Calculated properties

r2SCAN gives Ar impurity at the bcc-Mo Σ11(332)[1-10] STGB (substituting for Mo 2.0 Å from the boundary plane, one solute atom per 0.93 nm²) (remark: this method missed its lab check) a segregation energy ΔE_seg from a bulk Mo substitutional site (negative if bound) of -1.55 eV.